Simulation summary

gas-phase ion-pair formation e⁻ + HfCp2(OMe) → HfCp(OMe)⁺ + Cp⁻ + e⁻; B2GP-PLYP-D3(BJ)//ωB97X-D3(BJ) (remark: not checked against measurements); thermochemical threshold energy at 0 K 8.52 eV
fragmentation of gaseous ZnCl(NH₂) into ZnCl and NH₂⁻ upon electron capture; CCSD(T)//ωB97X-D3(BJ) (remark: not checked against measurements); thermochemical threshold energy at 0 K 2.91 eV
gas-phase dissociative electron attachment e⁻ + c-C5HF7 → C5F7 (SMILES FC1=[C]C(F)(F)C(F)(F)C1(F)F) + H⁻, parent molecule: 1,3,3,4,4,5,5-heptafluorocyclopentene; ωB97M-V//ωB97X-D3(BJ) (remark: not checked against measurements); thermochemical threshold energy at 0 K 4.37 eV
dissociative ionization of gaseous SnH(OH)₃ by electron impact to give SnH(OH)₂ + OH⁺ + 2 e⁻; ωB97M-V//ωB97X-D3(BJ) (remark: not checked against measurements); thermochemical threshold energy at 0 K 16.87 eV
gas-phase dissociative electron attachment e⁻ + AcOnBu → CH3CH2CH2CH2O + CH3CO⁻, parent molecule: butyl acetate; r²SCAN-D4//ωB97X-D3(BJ) (remark: not checked against measurements); thermochemical threshold energy at 0 K 3.72 eV
gas-phase dissociative electron attachment e⁻ + MoCl3(NMe2) → MoCl3 + NMe2⁻; B2GP-PLYP-D3(BJ)//ωB97X-D3(BJ) (remark: not checked against measurements); thermochemical threshold energy at 0 K 2.62 eV
the gas-phase dissociative ionization e⁻ + SiCl(NMe2)3 → SiCl(NMe2)2 + NMe2⁺ + 2 e⁻; ωB97M-V//ωB97X-D3(BJ) (remark: not checked against measurements; a ground state's spin is unsure; the ion is taken intact, though it has a lower isomer); thermochemical threshold energy at 0 K 13.11 eV
gas-phase dissociative ionization e⁻ + Zn(NHtBu) → Zn⁺ + NHtBu + 2 e⁻; B2GP-PLYP-D3(BJ)//ωB97X-D3(BJ) (remark: not checked against measurements); thermochemical threshold energy at 0 K 10.11 eV
formation of the Rh(CO)₂⁺/I⁻ ion pair in electron collisions with free RhI(CO)₂ molecules; PBE0-D3(BJ)//ωB97X-D3(BJ) (remark: not checked against measurements; a ground state's spin is unsure); thermochemical threshold energy at 0 K 7.55 eV
the gas-phase dissociative electron attachment e⁻ + Rh(NMe2) → Rh⁻ + NMe2; B2GP-PLYP-D3(BJ)//ωB97X-D3(BJ) (remark: not checked against measurements; an atom's spin-orbit lowering may be too small); thermochemical threshold energy at 0 K 1.23 eV
the gas-phase dissociative ionization e⁻ + Mo(CO)(NH3) → Mo(NH3)⁺ + CO + 2 e⁻; B2GP-PLYP-D3(BJ)//ωB97X-D3(BJ) (remark: not checked against measurements); thermochemical threshold energy at 0 K 6.63 eV
the gas-phase ion-pair formation e⁻ + HfCl2(NMe2) → HfCl2⁺ + NMe2⁻ + e⁻; PBE0-D3(BJ)//ωB97X-D3(BJ) (remark: not checked against measurements); thermochemical threshold energy at 0 K 11.11 eV